DFT results

1. Ga2Cu2Si3P4S4 (P-4, No. 81): a search for surface states (r2SCAN) calculated semilocal surface band gap 1.48 eV